[r2SCAN] rubidium potassium cadmium oxide (RbKCdO2) (I4mm), -1.5% biaxial strain in the (001) plane: absorption edge at α = 10 μm⁻¹ = 3.180 eV, reflectance R at λ = 589 nm = 11.44 %, n(589 nm) = 2.022, extinction coefficient k at 589 nm = 0.004, n(193 nm) = 1.266, extinction coefficient k at 193 nm = 0.542
[HSE06] C40 WSi2, -1% uniaxial strain along [0001]: absorption edge at α = 10 μm⁻¹ = 1.517 eV, reflectance R at λ = 589 nm = 52.86 %, n(589 nm) = 5.886, extinction coefficient k at 589 nm = 1.591, n(193 nm) = 2.972, extinction coefficient k at 193 nm = 3.793 [expt.: unstrained WSi2 (C11b, I4/mmm): refractive index 1.073 (single crystal, at 193.7 nm, along c, reflectivity and ellipsometry)]
[mBEEF] Ac2HfN2Se2 (I4/mmm), on the lattice of Ac2HfN2S2: absorption edge at α = 10 μm⁻¹ = 2.916 eV, reflectance R at λ = 589 nm = 25.07 %, n(589 nm) = 2.992, extinction coefficient k at 589 nm = 0.193, n(193 nm) = 2.709, extinction coefficient k at 193 nm = 1.909
[r2SCAN] SbNbO4 (C2/c): absorption edge at α = 10 μm⁻¹ = 2.666 eV, reflectance R at λ = 589 nm = 22.62 %, n(589 nm) = 2.814, extinction coefficient k at 589 nm = 0.000, n(193 nm) = 2.081, extinction coefficient k at 193 nm = 1.513 [expt.: SbNbO4 (stibiocolumbite, Pna21): refractive index 2.419 (single crystal, at 589 nm, middle principal value)]
[HSE06] NaLiRaSnTe4 (I-4): absorption edge at α = 10 μm⁻¹ = 2.762 eV, reflectance R at λ = 589 nm = 21.95 %, n(589 nm) = 2.763, extinction coefficient k at 589 nm = 0.019, n(193 nm) = 1.679, extinction coefficient k at 193 nm = 2.017
[MVS] chalcopyrite CuGaSe2 (I-42d): absorption edge at α = 10 μm⁻¹ = 2.412 eV, reflectance R at λ = 589 nm = 25.83 %, n(589 nm) = 3.055, extinction coefficient k at 589 nm = 0.184, n(193 nm) = 2.599, extinction coefficient k at 193 nm = 1.865 [expt.: refractive index 2.72 (chalcopyrite)]
[PBEsol] cobalt chromium gallium oxide (Co2CrGaO6) (R3), -0.8% biaxial strain in the (0001) plane: absorption edge at α = 10 μm⁻¹ = 0.651 eV, reflectance R at λ = 589 nm = 41.31 %, n(589 nm) = 2.151, extinction coefficient k at 589 nm = 2.175, n(193 nm) = 1.770, extinction coefficient k at 193 nm = 1.379
[WC] LiICl2 (P63/mmc): absorption edge at α = 10 μm⁻¹ = 3.244 eV, reflectance R at λ = 589 nm = 16.11 %, n(589 nm) = 2.339, extinction coefficient k at 589 nm = 0.057, n(193 nm) = 1.682, extinction coefficient k at 193 nm = 0.104